First-principles data

| crystal | space group | functional | remark | energy of mixing from Sc3InN4 and Sc3GaN4 in the Cmmm structure [meV/atom] |
|---|---|---|---|---|
| Ga1 In1 N8 Sc6 | Immm, orthorhombic | PBE | doubtful: it includes the strain energy of another functional's geometry | 7.126 |